DFT results

* CdZnSe2 (R3m), holes: HSE06 + spin-orbit coupling Seebeck coefficient (1e+18 cm⁻³ doping, 900 K) 651 μV K⁻¹, Seebeck coefficient (1e+19 cm⁻³ doping, 900 K) 454 μV K⁻¹, Seebeck coefficient (1e+20 cm⁻³ doping, 900 K) 268 μV K⁻¹, Seebeck coefficient (1e+21 cm⁻³ doping, 900 K) 120 μV K⁻¹
* Ba5Re3O15Br (P63cm, hexagonal): r2SCAN frequency of the strongest IR mode 698 cm^-1, highest infrared intensity among the vibrational modes 5236 km/mol, total integrated IR intensity 14416 km/mol, frequency of the highest polar LO mode 945 cm^-1
* Na3AuS2 (sodium gold sulfide) (R-3c, rhombohedral): r2SCAN rms vibrational amplitude of sodium in the c direction at 298 K 0.144 angstrom, root mean square atomic displacement (Na, ⊥ c, 298 K) 0.145 angstrom, rms vibrational amplitude of gold in the c direction at 298 K 0.102 angstrom, root mean square atomic displacement (Au, ⊥ c, 298 K) 0.128 angstrom, rms vibrational amplitude of sulfur in the c direction at 298 K 0.103 angstrom, root mean square atomic displacement (S, ⊥ c, 298 K) 0.135 angstrom
* Th(HSO4)2(SO4) (P-1, triclinic): r2SCAN (remark: without LO-TO splitting) highest optical phonon frequency at Γ 3550 cm^-1
* potassium gallium hydride (Pnma, orthorhombic): r2SCAN average energy of the polar longitudinal-optic modes 38 meV
* potassium bromate (R3m, rhombohedral): r2SCAN frequency of the highest polar LO mode 840 cm^-1
* SrAlO(BO3) (Pccn, orthorhombic): r2SCAN F_vib including zero-point energy at 50 K 93 meV per atom, F_vib including zero-point energy at 100 K 91 meV per atom, F_vib including zero-point energy at 200 K 83 meV per atom, F_vib including zero-point energy at 298 K 68 meV per atom, F_vib including zero-point energy at 600 K -8 meV per atom, F_vib including zero-point energy at 1000 K -160 meV per atom
* cadmium telluromolybdate (P-421m, tetragonal): r2SCAN+rVV10 cV(298 K) 0.399 J/g·K
* ordered MgTe0.5S0.5 (R3m, rhombohedral), temp. 600 K: r2SCAN+rVV10 third- to second-order force ratio F3/F2 in percent at classical thermal displacements 30, four-phonon scattering as a percentage of all scattering of heat-carrying phonons 24, 100 × κC/(κP + κC) 2
* Ba3Pb2(BO3)3Br (C2221, orthorhombic): r2SCAN clamped-ion dielectric permittivity ε(∞) 3.68, ionic permittivity 11.8, n 1.92, double refraction 0.010, sub-bandgap reflectance 0.099, αe 34.3 Å³ per formula unit
* Ni2CrTi3(PO4)6 (R3, rhombohedral): r2SCAN+U (remark: without LO-TO splitting) highest optical phonon frequency at Γ 1225 cm^-1
* InAsSe (Pnma, orthorhombic), temp. 600 K: r2SCAN+rVV10 third- to second-order force ratio F3/F2 in percent at classical thermal displacements 25, four-phonon scattering as a percentage of all scattering of heat-carrying phonons 18, 100 × κC/(κP + κC) 4
* BaCoNb2O8 (barium cobalt niobium oxide) (P-1, triclinic): r2SCAN+U F_vib including zero-point energy at 50 K 68 meV per atom, F_vib including zero-point energy at 100 K 66 meV per atom, F_vib including zero-point energy at 200 K 55 meV per atom, F_vib including zero-point energy at 298 K 37 meV per atom, F_vib including zero-point energy at 600 K -53 meV per atom, F_vib including zero-point energy at 1000 K -228 meV per atom
* francisite-type ErCu3O2(SeO3)2Cl: r2SCAN and HSE06 static dielectric constant κ 20.2
* Rb2HgO2 (I4/mmm), at 300 K: r2SCAN frequency at which the normalised accumulated lattice thermal conductivity for 100 nm crystallites reaches 50% 43 cm^-1, frequency at which the normalised accumulated lattice thermal conductivity for 100 nm crystallites reaches 90% 103 cm^-1
* intermetallic Ba2Sn (Pnma, orthorhombic): r2SCAN percent a-axis strain at 1% volumetric strain 0.55, percentage b-axis strain at 1% volumetric strain 0.23, percent expansion of the c axis for 1% volume expansion 0.22